First-principles data

Cl-terminated Si(100)-(2×1) (one Cl per dimer atom) vs. a-SiO$_2$ (4.1 OH/nm²), initial uptake of SiCl4 with no inhibitor, P$_{prec}$ = 10 Pa; transition-state theory on rev-vdW-DF2//r²SCAN+rVV10 (no better than guessing on published processes) (remark: this method missed its lab check on sticking probabilities; first steps on ideal surfaces, not a film's selectivity; one patch of a glass that a learned potential made; the limits are for a further step that takes 1 s or no time; the reference surface relaxed to a lower form; the slab has a lower form; this approach missed its lab check on selectivity); lower-bound log10 uptake selectivity (rate on Cl-terminated Si over rate on SiO$_2$) at 400 °C: -21.5; lower-bound log10 uptake selectivity (rate on Cl-terminated Si over rate on SiO$_2$) at 500 °C: -20.3; lower-bound log10 uptake selectivity (rate on Cl-terminated Si over rate on SiO$_2$) at 600 °C: -19.4; upper bound on log10 of the ratio of the uptake rate on Cl-terminated Si to that on SiO$_2$ at 400 °C: -19.6; upper bound on log10 of the ratio of the uptake rate on Cl-terminated Si to that on SiO$_2$ at 500 °C: -16.9; upper bound on log10 of the ratio of the uptake rate on Cl-terminated Si to that on SiO$_2$ at 600 °C: -14.8